Computed values

## Zr3In (P4/mmm)
r2SCAN+rVV10 results
bulk modulus B_0: 99 GPa